| compound | space group | functional | density of states within about 0.2 eV of the Fermi level [states/eV per atom] |
|---|---|---|---|
| trigonal C1 Hf2 N3 Nb2 | P-3m1 | OFR2 | 0.318 |